Simulation summary

With rev-vdW-DF2, we obtain for the reaction BOC(CH3)(CHC(CH3)(O))* → acac* + B* on Mo(111) (acac: acetylacetonate) a B-O distance in the transition state (breaking bond) of 2.12 Å, a magnitude of the transition state's imaginary frequency (rigid slab) of 131 cm-1, a net Bader charge on the adsorbate in the transition state of -1.84 e and a zero-point correction to the forward barrier of -0.02 eV.